Computed values

Bi4O4Cl3Br (space group Amm2), -1.5% biaxial strain in the (001) plane / SevenNet-0+D3(BJ) (machine-learned potential) / strain energy: 3.499 meV atom⁻¹ / mean biaxial stress (tension positive): -1.970 GPa
KSc2CuO4 (space group C2/m), at 8 GPa / rVV10 / calculated band gap Eg: 2.73 eV
InAlNSb (space group Pmm2) / DFT (PBE) / DOS within ~0.2 eV of EF: 0.308 states/eV per atom / average band velocity magnitude at EF: 7.315 10⁵ m/s
CoNiAl (space group P3m1), -2.25% biaxial strain in the (10-10) plane, other dimensions held / DFT (PBEsol) / DOS within ~0.2 eV of EF: 1.062 states/eV per atom / average band velocity magnitude at EF: 2.221 10⁵ m/s / spin polarization near the Fermi level: -26.53 % / maximum local spin moment: 0.675 μ_B / mean biaxial stress (tension positive): -9.948 GPa